crystal & system & functional & remark & result \\
\hline
near-interface oxygen interstitial in a-Al$_{2}$O$_{3}$/bixbyite-In$_{2}$O$_{3}$(001) & 2.7 Å into the amorphous Al2O3 from interface 2, bonded to 1 Al + 1 In + 1 O at charge +2, bonded to 2 Al + 2 In at charge -2, Fermi level at the VBM of bixbyite In2O3, against O2 molecules & DFT (r2SCAN) & one site in one model; not checked against measurements & formation energy for a defect charge of 0 0.76 eV \\
CoCl adsorbed on the N(CH$_{3}$)$_{2}$-precovered Si-terminated CoSi$_{2}$(111) surface (3.6 N(CH$_{3}$)$_{2}$/nm²) & surface cell area 1.12 nm² & r²SCAN+rVV10//rev-vdW-DF2 & the same calculation in rev-vdW-DF2 missed its lab check on clean surfaces & ΔE$_{f}$ (vs. Co(s), HCl(g), H$_{2}$(g)) -1.54 eV; change in E$_{ads}$ with respect to the pristine surface (positive = less strongly bound) -0.49 eV \\
CH2CH2OH adsorbed on Mo(110) precovered with 1.1 PhMe per nm² & surface cell area 1.75 nm² & r²SCAN+rVV10//rev-vdW-DF2 & the same calculation in rev-vdW-DF2 missed its lab check on clean surfaces & formation energy (gas-phase references: CH$_{4}$, H$_{2}$O, H$_{2}$) 1.07 eV \\
OOH adsorbed on Ir(111) precovered with 2.9 CH2CHCH2 per nm² & 1.03 nm² cell & RPBE//rev-vdW-DF2 & the same calculation in rev-vdW-DF2 missed its lab check on clean surfaces; an adsorbed state may be short-lived & formation energy (reference species: H$_{2}$O(g), H$_{2}$(g)) 4.04 eV \\
gallium vacancy in the vicinity of the interface between a pseudomorphic Al$_{0.25}$Ga$_{0.75}$N layer and GaN(0001) & 1.0 Å inside GaN from interface 1 (GaN Ga face (0001) against Al$_{0.25}$Ga$_{0.75}$N), bonded to 4 N, E$_{F}$ at the top of the GaN valence band, μ_Ga = μ(α-Ga) & DFT (r2SCAN) & one site in one model; a broken-symmetry spin state; not checked against measurements & formation energy for a defect charge of +1 7.38 eV \\
P on Si's site near the interface of SiO2 on Si0.75Ge0.25(001) strained to Si & 1.1 Å into the amorphous SiO2 from interface 1, at a site bonded to 4 O, Fermi level at the VBM of Si0.75Ge0.25, against black P and Si & DFT (r2SCAN) & one site in one model; not checked against measurements & formation energy for a defect charge of +1 3.39 eV; formation energy for a defect charge of 0 4.71 eV; formation energy for a defect charge of -1 4.60 eV \\
near-interfacial N_i defect in an a-HfO$_{2}$/a-In$_{3}$GaZn$_{2}$O$_{8}$ stack & 0.6 Å into the amorphous In3GaZn2O8 from interface 2, bonded to 2 O at charge +3, bonded to 2 Hf + 1 In + 1 O at charge -1, Fermi level at the VBM of amorphous In3GaZn2O8, against N2 molecules & HISS & one site in one model; includes a wider rearrangement of the stack; not converged with the cell's size; not checked against measurements & formation energy for a defect charge of +3 -3.04 eV; formation energy for a defect charge of +2 -1.40 eV; formation energy for a defect charge of +1 0.99 eV \\
SiHCl2 adsorbed on Ni-terminated δ-Ni2Si(100) (axes b < a < c) precovered with 22.9 Ni per nm² & 1.05 nm² cell & r²SCAN+rVV10//rev-vdW-DF2 & the same calculation in rev-vdW-DF2 missed its lab check on clean surfaces; may include the slab's own magnetism & formation energy (gas-phase references: HCl, SiH$_{4}$, H$_{2}$) -4.37 eV; change in E$_{ads}$ with respect to the pristine surface (positive = less strongly bound) -0.61 eV \\
Ga vacancy near the GaN(0001)/Al$_{2}$SiO$_{5}$ interface & 6.1 Å inside GaN from interface 1 (GaN Ga face (0001) against Al$_{2}$SiO$_{5}$), bonded to 4 N, E$_{F}$ at the top of the GaN valence band, μ_Ga = μ(α-Ga) & DFT (r2SCAN) & one site in one model; the defect moves or rebonds away from this site; not converged with the cell's size; not checked against measurements & formation energy for a defect charge of +3 6.29 eV \\
N on O's site near the interface of SiO2 on the polar faces of GaN & 1.2 Å into the amorphous SiO2 from interface 2, the N face, (000-1), of GaN against SiO2, at a site bonded to 2 Si, Fermi level at the VBM of GaN, against N2 molecules and O2 molecules & HISS & one site in one model; includes a wider rearrangement of the stack; not converged with the cell's size; not checked against measurements & formation energy for a defect charge of +3 1.11 eV; formation energy for a defect charge of +2 0.56 eV; formation energy for a defect charge of +1 1.29 eV \\
H adatom on F-precovered (5.1 per nm²), Si-terminated IrSi(011) (axes b < a < c) & surface cell area 1.57 nm² & RPBE//rev-vdW-DF2 & the same calculation in rev-vdW-DF2 missed its lab check on clean surfaces & formation energy relative to H$_{2}$(g) -0.44 eV; change in E$_{ads}$ with respect to the pristine surface (positive = less strongly bound) -0.21 eV \\
CH2C(C)O adsorbed on Al/Cu-terminated η2-CuAl(001) (axes b < c < a) & - & r²SCAN+rVV10//rev-vdW-DF2 & the same calculation in rev-vdW-DF2 missed its lab check & formation energy (gas-phase references: CH$_{4}$, H$_{2}$O, H$_{2}$) 3.36 eV \\
BH$_{2}$* on B-precovered Ru(0001), 23.6 B nm⁻² & surface cell area 1.02 nm² & rev-vdW-DF2 & this method missed its lab check on clean surfaces; the layer has a lower arrangement that the search missed; the search may have missed a lower arrangement of the layer & formation energy (reference species: BH$_{3}$(g), H$_{2}$(g)) -1.84 eV; change in E$_{ads}$ with respect to the pristine surface (positive = less strongly bound) 0.47 eV \\
interstitial N near the interface of SiO2 on Si3N4 & 1.7 Å into the amorphous SiO2 from interface 1, bonded to 3 Si at charge +1, bonded to 2 Si at charge -3, Fermi level at the VBM of amorphous Si3N4, against N2 molecules & DFT (r2SCAN) & one site in one model; a lower electronic state wasn't relaxed; includes a wider rearrangement of the stack; the defect moves or rebonds away from this site; not converged with the cell's size; not checked against measurements & formation energy for a defect charge of +1 4.39 eV \\
SiH$_{2}$ adsorbed on a silicon-terminated Mo$_{3}$Si(110) slab precovered with 4.4 chlorine atoms per nm² & surface cell area 1.35 nm² & RPBE//rev-vdW-DF2 & the same calculation in rev-vdW-DF2 missed its lab check on clean surfaces & formation energy (reference species: SiH$_{4}$(g), H$_{2}$(g)) -0.75 eV; change in E$_{ads}$ with respect to the pristine surface (positive = less strongly bound) -0.15 eV \\
interstitial Si near the interface of SiO2 on Si(001) (model 3) & 0.2 Å into the amorphous SiO2 from interface 1, bonded to 2 O + 2 Si at charge +2, bonded to 1 O + 2 Si at charge 0, Fermi level at the VBM of Si, against Si & DFT (r2SCAN) & one site in one model; the defect moves or rebonds away from this site; its depth differs with its charge; not checked against measurements & formation energy for a defect charge of +1 2.37 eV \\
As_Ga defect near the Al$_{2}$O$_{3}$/In$_{0.5}$Ga$_{0.5}$As(001) interface with cation termination & 9.3 Å into the In0.5Ga0.5As from interface 2, the lower cation-terminated (001) face of In0.5Ga0.5As against Al2O3, at a site bonded to 4 As, Fermi level at the VBM of In0.5Ga0.5As, against grey As and α-Ga & hybrid DFT (HSE06) & one site in one model; a hybrid's energy for a metal is a doubtful reference; not checked against measurements & formation energy for a defect charge of +2 1.69 eV; formation energy for a defect charge of +1 1.83 eV; formation energy for a defect charge of 0 2.28 eV \\
gallium vacancy near the interface of SiO$_{2}$ with the two polar faces of Al$_{0.25}$Ga$_{0.75}$N & 3.9 Å into the Al0.25Ga0.75N from interface 2, the N face, (000-1), of Al0.25Ga0.75N against SiO2, at a site bonded to 4 N, Fermi level at the VBM of Al0.25Ga0.75N, against α-Ga & hybrid DFT (HSE06) & one site in one model; the defect moves or rebonds away from this site; not converged with the cell's size; a hybrid's energy for a metal is a doubtful reference; not checked against measurements & formation energy for a defect charge of +3 3.77 eV \\
Rh(C$_{2}$H$_{4}$)$_{2}$ adsorbed on (110)-oriented, Al/Rh-terminated RhAl after prior adsorption of 4.0 Al(CH$_{3}$) per nm² & surface cell area 1.01 nm² & r²SCAN+rVV10//rev-vdW-DF2 & the same calculation in rev-vdW-DF2 missed its lab check on clean surfaces; an adsorbed state may be short-lived & ΔE$_{f}$ (vs. Rh(s), CH$_{4}$(g), H$_{2}$(g)) 3.44 eV; change in E$_{ads}$ with respect to the pristine surface (positive = less strongly bound) 0.00 eV \\
near-interfacial O_i defect in an a-Al$_{2}$O$_{3}$/a-InGaZn$_{4}$O$_{7}$ stack & 5.1 Å into the amorphous Al2O3 from interface 1, bonded to 3 Al at charge 0, bonded to 3 Al at charge -2, Fermi level at the VBM of amorphous InGaZn4O7, against O2 molecules & HISS & one site in one model; the defect moves or rebonds away from this site; not checked against measurements & formation energy for a defect charge of 0 1.25 eV; formation energy for a defect charge of -1 3.74 eV \\
Rh(CH2CHCH2)2 adsorbed on Rh(100) & - & r²SCAN+rVV10//rev-vdW-DF2 & the same calculation in rev-vdW-DF2 missed its lab check & ΔE$_{f}$ (vs. Rh(s), CH$_{4}$(g), H$_{2}$(g)) 4.12 eV \\
AlH(CH3) adsorbed on Al-terminated RuAl(100) precovered with 3.1 (Cp) per nm² & 1.61 nm² cell & RPBE//rev-vdW-DF2 & the same calculation in rev-vdW-DF2 missed its lab check on clean surfaces & ΔE$_{form}$ with Al(s) and CH$_{4}$(g) as reference states 0.93 eV \\
N(CH3)2 adsorbed on Mo/Si-terminated tetragonal MoSi2(110) & - & optB88-vdW//rev-vdW-DF2 & the same calculation in rev-vdW-DF2 missed its lab check & formation energy (gas-phase references: CH$_{4}$, NH$_{3}$, H$_{2}$) 1.00 eV \\
a Ge vacancy near the interface of SiO2 on Si0.5Ge0.5(001) strained to Si & 4.9 Å into the Si0.5Ge0.5 from interface 2, at a site bonded to 2 Ge + 2 Si, Fermi level at the VBM of Si0.5Ge0.5, against Ge & DFT (r2SCAN) & one site in one model; not checked against measurements & formation energy for a defect charge of 0 3.15 eV; formation energy for a defect charge of -3 4.43 eV \\